Calculated properties

perovskite barium hafnium sulfide, (001) face, terminated by 2 S, with S beneath, from the bulk band edges by r²SCAN => conduction band minimum below the vacuum level 4.7 eV
GeSi7O16 (P3121), (01-11) surface, ending in 4 O over Ge2Si10O16, from the bulk band edges by r²SCAN => conduction band minimum below the vacuum level 3.4 eV
Ga2 O6 Sr3 (I4/mmm), (103) face, O-terminated, with Sr beneath, from the bulk band edges by HSE06 => conduction band minimum below the vacuum level 3.2 eV
Al1 Nb4 Se4 Te4 (F4̄3m), (311) face, terminated by TeSe (out of TeSe₂), with Al beneath, from the bulk band edges by HSE06 => conduction band minimum below the vacuum level 4.6 eV
As4 Mg1 Sn2 Zn1 (I4̄), (110) face, As-terminated, with MgSn beneath, from the bulk band edges by HSE06 => conduction band minimum below the vacuum level 4.2 eV
Ca9 O2 Sn3 (P3̄m1), (0001) face, Ca₃Sn-terminated, with O, Ca₃Sn and O beneath, from the bulk band edges by r²SCAN => conduction band minimum below the vacuum level 3.4 eV
As1 P1 Si1 Zn1 (Cc), (201̄) face, SiAs-terminated, with ZnP beneath, from the bulk band edges by r²SCAN => conduction band minimum below the vacuum level 4.0 eV
barium zinc oxide (Cmcm), (130) face, Zn-terminated, with Ba beneath, from the bulk band edges by HSE06 => conduction band minimum below the vacuum level 0.5 eV
Al4CON2 (I-42m), (101) surface, ending in half a plane of O over Al, from the bulk band edges by r²SCAN => conduction band minimum below the vacuum level 3.0 eV
Cu2FeSnSe4 (I-42m), (110) surface, ending in FeSnSe2 over Se, from the bulk band edges by HSE06 => conduction band minimum below the vacuum level 4.7 eV
Gd3Y13O24 (C2), (21-1) surface, ending in 3 O over 3 O, 3 O, 3 O and Gd2Y4, from the bulk band edges by HSE06 => conduction band minimum below the vacuum level 1.3 eV
As4 Cd1 Ge2 Zn1 (I4̄), (001) face, terminated by half a layer of CdGe, with 2 As beneath, from the bulk band edges by r²SCAN => conduction band minimum below the vacuum level 4.1 eV